We ran HISS on YPd2Al3 (P6/mmm) and found that its volume is 17.4 Å^3/atom.